First-principles data

[r2SCAN+SOC] Sr2Rh4Sn3Sb (P-4m2, no. 115), neutral Rh-site vacancy (site 1 of 3), 30-atom cell, from the pure elements (remark: doubtful: it includes the strain energy of another functional's geometry): defect formation energy = 1.0 eV
[HSE] Ba4SrIn6 (P-6m2), neutral N interstitial, 33-atom cell, from the pure elements (remark: doubtful: it includes the strain energy of another functional's geometry): defect formation energy = -0.3 eV
[r2SCAN+rVV10] SrNi2TeO6 (R3, no. 146), neutral interstitial Cu, 40-atom cell, from the pure elements: defect formation energy = 2.3 eV
[GGA-PBEsol] Pb2STe (P-1, no. 2), neutral Pb-site vacancy (next to 3 S and 3 Te), 32-atom cell, from the pure elements (remark: doubtful): defect formation energy = 1.8 eV
[vdW-DF3-opt2] Nb2Pd9Bi (P4/mmm), neutral Pd vacancy (site 4 of 4), 24-atom cell, from the pure elements (remark: doubtful: it includes the strain energy of another functional's geometry): defect formation energy = 1.4 eV
[HSE] Ta4CN (C2/m, no. 12), neutral interstitial H, 36-atom cell, from the pure elements (remark: doubtful: it includes the strain energy of another functional's geometry): defect formation energy = 0.2 eV
[r2SCAN+rVV10] FrNaH2 (P4/nmm), neutral H vacancy (4-fold site), 32-atom cell, from the pure elements: defect formation energy = 1.1 eV
[GGA-PBEsol] Ti2Pd2Au2InAl (P-4m2, no. 115), neutral antisite Au on the In sublattice, 32-atom cell, from the pure elements: defect formation energy = 0.2 eV
[r²SCAN] Mg5ZnO6 (P-3m1, no. 164), neutral O-site vacancy (site 3 of 3), 48-atom cell, from the pure elements: defect formation energy = 5.8 eV
[r²SCAN] Hf2TaNbC4 (R-3m), neutral Ta-on-Nb antisite, 32-atom cell, from the pure elements: defect formation energy = -0.2 eV
[r²SCAN] Y4PtAu3 (Pmm2), neutral Y vacancy (next to 5 Au and 2 Pt), 32-atom cell, from the pure elements: defect formation energy = 3.2 eV
[SevenNet-l3i5 (machine-learned potential)] Zn3AsBr2I (Pm), neutral I-on-Br antisite (2-fold site), 28-atom cell, from the pure elements: defect formation energy = 0.4 eV
[r²SCAN] SrY2F8 (P4/mmm, no. 123), neutral F interstitial, 33-atom cell, from the pure elements (remark: doubtful): defect formation energy = 0.6 eV
[HSE] Sr2IrPt3Al4 (P-4m2), neutral Sr vacancy, 30-atom cell, from the pure elements (remark: doubtful: it includes the strain energy of another functional's geometry): defect formation energy = 3.2 eV
[HSE] Al3PAs2 (C2, no. 5), neutral P-site vacancy, 48-atom cell, from the pure elements (remark: doubtful: it includes the strain energy of another functional's geometry): defect formation energy = 4.7 eV
[r2SCAN+SOC] Ta8Nb2C5 (P-1), neutral Ta vacancy (site 2 of 4), 30-atom cell, from the pure elements (remark: doubtful: it includes the strain energy of another functional's geometry): defect formation energy = 5.4 eV